Crystal, Space group, Case, Functional, Remark, Computed band gap [eV]
orthorhombic CuNb2Si2, "Immm, No. 71", "(0 1 0) surface, 12.9 Å film", hybrid DFT (HSE06), -, 0.00
monoclinic Fe3Mn2, "C2/m, No. 12", "(1 0 0) surface, 17.2 Å film", DFT (PBEsol), -, 0.00
tetragonal ordered Sr0.5Ca0.5NbO3, "I-42m, No. 121", "(1 0 0) surface, 5.6 Å film", HSE12s, -, 0.00
monoclinic ordered W0.5Mo0.5S0.5Te1.5, "P21/m, No. 11", -, HSEsol, -, 1.06
rhombohedral NiPdF6, "R-3, No. 148", "(11-20) surface, 7.4 Å film", hybrid DFT (HSE06), -, 3.03
monoclinic Ta3Sc2C4, "C2/m, No. 12", "(0 0 1) surface, 20.6 Å film", HSE12, -, 0.00
tetragonal CeTeCl, "P4/nmm, No. 129", "(1 0 0) surface, 4.4 Å film", PBEsol+D3(BJ), -, 0.00
trigonal Al2Ni2Se5, "P-3m1, No. 164", -, DFT (r2SCAN), not the ground state; doubtful, 0.00
Li5CuO4, C2/m, "(100) surface, 4.5 Å film", hybrid DFT (HSE06), -, 2.69
rhombohedral Tl2YNaCl6, "R-3, No. 148", "(11-20) surface, 11.3 Å film", DFT (r2SCAN), -, 4.08
hexagonal Au2PdLa3Mg3, "P-62m, No. 189", "(10-10) surface, 20.1 Å film", DFT (r2SCAN), -, 0.00
triclinic Ga2MgS2Se2, "P1, No. 1", -, DFT (r2SCAN), -, 2.81